Computed values

SnSi2 (P2/m), substitutional N impurity at the Si site (site 2 of 4), 1 in 16
functional: PBEsol
energy of substitution: 0.8 eV

L12 VCo3, substitutional Pd impurity at the Co site, 1 in 24
functional: PET-OMat-S (machine-learned potential)
energy of substitution: 0.3 eV

Pd2NiSn4 (R-3m), Sb substituting for Sn (7-fold site), 1 in 16
functional: r2SCAN
energy of substitution: 0.2 eV

K3AuSn4 (Pmmn), substitutional Sb impurity at the Sn site (site 2 of 2), 1 in 16
functional: r2SCAN
energy of substitution: 0.0 eV

Sr2Hf3S8 (C2/m), substitutional Se impurity at the S site (site 2 of 3), 1 in 16
functional: OFR2
remark: doubtful: it includes the strain energy of another functional's geometry
energy of substitution: 0.4 eV

ZnIn2VO6 (P1), substitutional Se impurity at the O site (site 3 of 6), 1 in 18
functional: PBEsol
energy of substitution: 3.2 eV

Y3NiAl3 (P-1), substitutional Co impurity at the Ni site, 1 in 4
functional: PBEsol
energy of substitution: 0.3 eV

Mg2SiO4 (dimagnesium silicate) (Cmc21), substitutional Mo impurity at the Si site, 1 in 6
functional: HSE06
energy of substitution: 3.2 eV

YZr3Al8 (P3m1), substitutional vanadium impurity at the Zr site (next to 12 Al, 3 Y and 1 Zr), 1 in 9
functional: PBEsol
energy of substitution: 1.7 eV

rock-salt SnTe (Fm-3m), Mg substituting for Sn, 1 in 16
functional: r2SCAN+rVV10
energy of substitution: -1.2 eV

SrCuBi (R3m), Ni substituting for Cu (7-fold site), 1 in 8
functional: HSE06
energy of substitution: 0.4 eV

Mn4Ir7Ge6 (Im-3m), substitutional Ag impurity at the Ir site (6-fold site), 1 in 14
functional: HSE06
remark: not the ground state; doubtful: it includes the strain energy of another functional's geometry
energy of substitution: 2.7 eV

hexagonal Sb2Te (P-3m1), Mn substituting for Sb (site 3 of 3), 1 in 24
functional: OFR2
remark: doubtful: it includes the strain energy of another functional's geometry
energy of substitution: 1.1 eV

HfZrTa2Te8 (P-3m1), substitutional I impurity at the Te site (site 1 of 4), 1 in 24
functional: r2SCAN+D3(BJ)
energy of substitution: -0.4 eV

HfTaVC2 (R3m), substitutional Si impurity at the C site (next to 3 Ta and 3 V), 1 in 14
functional: TM
remark: doubtful: it includes the strain energy of another functional's geometry
energy of substitution: 2.8 eV

CaAl4O7 (monocalcium dialuminate) (C2/c), substitutional C impurity at the O site (site 1 of 4), 1 in 28
functional: rMS-RPBEl
remark: doubtful: it includes the strain energy of another functional's geometry
energy of substitution: 8.2 eV

AuInSn (Cm), Pb substituting for In (site 2 of 4), 1 in 12
functional: TM
remark: doubtful: it includes the strain energy of another functional's geometry
energy of substitution: 0.4 eV

Y4Sb3Bi (Pm-3m), substitutional As impurity at the Bi site, 1 in 4
functional: MACE-MPA-0 (machine-learned potential)
energy of substitution: -1.2 eV

LaTaN2O (Fmm2), substitutional P impurity at the N site (6-fold site), 1 in 16
functional: HSE06
remark: doubtful: it includes the strain energy of another functional's geometry
energy of substitution: 2.8 eV

Zn3S2Se (P63mc), substitutional Cd impurity at the Zn site (next to 3 S and 1 Se), 1 in 24
functional: r2SCAN+SOC
energy of substitution: 0.4 eV

L12 Fe3Pt (Pm-3m), Au substituting for Pt, 1 in 8
functional: PBEsol
energy of substitution: 0.7 eV

Cu2CoSnSe4 (copper cobalt tin selenide) (I-42m), substitutional Ge impurity at the Sn site, 1 in 4
functional: MACE-MPA-0 (machine-learned potential)
energy of substitution: 0.3 eV

Mg2YCu2Ge2 (R-3m), substitutional Sb impurity at the Ge site, 1 in 8
functional: HSE06
remark: doubtful: it includes the strain energy of another functional's geometry
energy of substitution: 0.4 eV

YInV2O8 (I-4m2), substitutional Ti impurity at the vanadium site (site 2 of 2), 1 in 8
functional: HSE06
remark: doubtful: it includes the strain energy of another functional's geometry
energy of substitution: 1.8 eV

CsCl-type RhIn (Pm-3m), substitutional Cd impurity at the In site, 1 in 16
functional: PBEsol
energy of substitution: 0.2 eV

SrNiCuZn (R3m), Pt substituting for Ni, 1 in 8
functional: PBEsol
energy of substitution: -1.1 eV

MgLaPd2Ga (I-4m2), substitutional Ge impurity at the Ga site, 1 in 5
functional: r2SCAN
energy of substitution: 0.1 eV

CaRuO4 (I41/amd), substitutional Os impurity at the Ru site, 1 in 8
functional: SOGGA
remark: doubtful: it includes the strain energy of another functional's geometry
energy of substitution: 0.2 eV

TiNb2Ga2 (P4/mbm), substitutional Ta impurity at the Ti site, 1 in 6
functional: PBEsol
energy of substitution: 0.0 eV

chalcopyrite magnesium silicon diphosphide (I-42d), substitutional W impurity at the Si site, 1 in 10
functional: LAK
remark: doubtful: it includes the strain energy of another functional's geometry
energy of substitution: 2.3 eV

rhombohedral Bi2Te3 (R-3m), Ru substituting for Bi, 1 in 14
functional: LDA
remark: doubtful: it includes the strain energy of another functional's geometry
energy of substitution: 1.1 eV

K3ScCl6 (R-3), substitutional Ti impurity at the Sc site, 1 in 4
functional: r2SCAN
energy of substitution: 2.2 eV